DFT results

Formula  System  Theory  Remark  Result
bare W(110)  surface W atom (bonded to H and 10 W, and to Mo of the adsorbate; level with the adsorbate-free surface's top heavy atom) beside reacted Mo(NMe2)4 (split into C8H22MoN4 (on W) and 2 × H (on W)), coverage 0.88 per nm²  PBEsol ΔSCF on r²SCAN+rVV10 geometries  its lab check passed, but had no case like this; other products may be lower  core-level W 4f7/2 binding energy (from the Fermi level, calibrated to one measured line) 31.07 eV; core-level W 4f7/2 binding-energy shift (relative to the substrate's own line) -0.32 eV
monoclinic HfO2(010) between W(110) electrodes  mean line of the regular W atoms inside the electrode in a stack  LAK ΔSCF on r²SCAN geometries  one small model of the interface  core-level W 4f7/2 binding energy (from the Fermi level, calibrated to one measured line) 31.08 eV